* Cu (space group Fm-3m, No. 225), (111) cleavage through a layer of substitutional In on Cu sites, 9.04 In per nm² or 1 per 2 primitive cells of the plane, neutral cell, cut between atomic planes 2.06 Å apart: r²SCAN+rVV10 on r²SCAN geometries (remark: not checked against measurements) change in rigid work of separation per In atom relative to the pure crystal -0.96 eV, σ_max of the rigid traction–separation curve (estimated at the r²SCAN peak position) 14.5 GPa, relative shift of the maximum traction from the pure-crystal value, estimated at the opening of maximum traction in r2SCAN -40.0 %